Calculated properties

| Compound | Space group | Case | Method | Remark | Surface energy [J m⁻²] |
|---|---|---|---|---|---|
| Ta3C2 | R-3m | (11-20) facet, 6.2 Å film | r²SCAN | - | 3.70 |
| Ta2Ba2O7 | C2/m | (110) facet, 6.2 Å film | r²SCAN | - | 0.51 |
| ZnNb2Hf2 | I4/mmm | (101) facet, 9.8 Å film | vdW-DF-C09 | doubtful: it includes the strain energy of another functional's geometry | 2.73 |
| InCu8 | I4/mmm | (100) facet, 11.6 Å film | HSE06 | doubtful: it includes the strain energy of another functional's geometry | 1.41 |
| RuCaAsF | P4/nmm | (100) facet, 8.1 Å film | HSE06 | doubtful: it includes the strain energy of another functional's geometry | 1.29 |
| Pt6Rh2Ru | C2/m | (010) facet, 3.9 Å film | r2SCAN+SOC | doubtful: it includes the strain energy of another functional's geometry | 2.30 |
| CuInSn | P4/nmm | (100) surface, 11.2 Å film | MACE-MPA-0 (machine-learned potential) | - | 0.48 |
| GaCa5 | P4/mmm | (101) facet, 10.9 Å film | PBEsol | - | 0.68 |